Simulation summary

| crystal | space group | theory | average DOS within approximately ±0.4 eV of the Fermi level [states/eV per atom] |
|---|---|---|---|
| TiNb₂N₃ | P4/mmm, #123 | WC | 0.480 |